{"compound": "surface reaction CH3CH2C_ads → CH3CHC_ads + H_ads on single-crystal Ru(10-15)", "method": "rev-vdW-DF2", "remark": "not checked against measurements", "reaction energy for separately adsorbed reactants and products [eV]": -0.46}